bilayer WS2 (0° twist, sliding from AbA BcB to AbA CaC), at +1% biaxial strain, sites lettered from the bottom, anions in capitals by HSE06-D3(BJ) on r2SCAN+rVV10 geometries (remark: not checked against measurements) → change in electrostatic potential difference across the slab (vacuum above minus vacuum below) 101.2 mV, 2D ferroelectric polarization (half the magnitude of the out-of-plane dipole change per area on switching) 0.448 pC/m
anti-aligned bilayer ZrSe2 under interlayer sliding (initial stacking AbC AcB, final stacking AbC BaC), sites lettered from the bottom, anions in capitals by HSE06-D3(BJ) on r2SCAN+rVV10 geometries (remark: not checked against measurements) → change in electrostatic potential difference across the slab (vacuum above minus vacuum below) -110.8 mV, 2D ferroelectric polarization (half the magnitude of the out-of-plane dipole change per area on switching) 0.490 pC/m
bilayer of H-MoSTe (S-Mo-Te from the bottom) on WSe2 sliding from AbA BcB to AbA CaC stacking, sites lettered from the bottom, anions in capitals, strained to a common lattice by HSE06-D3(BJ) on r2SCAN+rVV10 geometries (remark: not checked against measurements) → change in electrostatic potential difference across the slab (vacuum above minus vacuum below) 125.7 mV, 2D ferroelectric polarization (half the magnitude of the out-of-plane dipole change per area on switching) 0.556 pC/m
bilayer of MoSSe (S-Mo-Se from the bottom) on MoSSe (Se-Mo-S from the bottom) sliding from AbA BcB to AbA CaC stacking, sites lettered from the bottom, anions in capitals by HSE06-D3(BJ) on r2SCAN+rVV10 geometries (remark: not checked against measurements) → change in electrostatic potential difference across the slab (vacuum above minus vacuum below) 121.3 mV, 2D ferroelectric polarization (half the magnitude of the out-of-plane dipole change per area on switching) 0.537 pC/m